Calculated properties

crystal	symmetry	system	method	remark	result
La₂Ga₂Sn	P4/mbm, tetragonal	Al dopant on a Sn site, 1 in every 6 substituted	r2SCAN+SOC	-	near-Fermi-level density of states (DOS, window half-width ≈ 0.4 eV) 0.531 states/eV per atom
Y₅Rh₂Pt	Fmmm, orthorhombic	neutral vacant Pt site, 32-atom supercell	HSE06	-	near-Fermi-level density of states (DOS, window half-width ≈ 0.4 eV) 0.696 states/eV per atom
ScTaCr4	F-43m	-	LDA	-	near-Fermi-level density of states (DOS, window half-width ≈ 0.4 eV) 0.669 states/eV per atom
Ir₂Zn₂Ga	P4/mbm, tetragonal	neutral vacant Zn site, 30-atom supercell	r2SCAN	-	near-Fermi-level density of states (DOS, window half-width ≈ 0.4 eV) 0.178 states/eV per atom
full-Heusler MnCo₂Ge	-	W dopant on a Mn site, 1 in every 8 substituted	LDA	-	near-Fermi-level density of states (DOS, window half-width ≈ 0.4 eV) 0.692 states/eV per atom; spin polarization near the Fermi level -9.46 %; total spin magnetic moment of the cell 38.36 Bohr magnetons; largest local magnetic moment (spin contribution) 2.983 Bohr magnetons
TiCr₂Mn	F4̄3m, cubic	neutral antisite Cr on the Ti sublattice, 32-atom supercell	AM05	-	near-Fermi-level density of states (DOS, window half-width ≈ 0.4 eV) 0.694 states/eV per atom
Ag25Ge2	Immm	close pair	PBEsol	doubtful	near-Fermi-level density of states (DOS, window half-width ≈ 0.4 eV) 0.237 states/eV per atom; defect pairing energy (negative when pairing is favourable) -0.057 eV
ZrSi2	Cmcm	-	HSE06	-	near-Fermi-level density of states (DOS, window half-width ≈ 0.4 eV) 0.221 states/eV per atom
LaScNi₄	F4̄3m, cubic	neutral antisite Sc on the La sublattice, 24-atom supercell	HSE06	-	near-Fermi-level density of states (DOS, window half-width ≈ 0.4 eV) 0.424 states/eV per atom
Ti2ZnGa	P4/mmm	-	r2SCAN	-	near-Fermi-level density of states (DOS, window half-width ≈ 0.4 eV) 0.790 states/eV per atom
NbTi5Si6	Immm	-	HSE03	-	near-Fermi-level density of states (DOS, window half-width ≈ 0.4 eV) 0.452 states/eV per atom
LuAuSi	P6̄m2, hexagonal	-	HSE06	doubtful	near-Fermi-level density of states (DOS, window half-width ≈ 0.4 eV) 0.174 states/eV per atom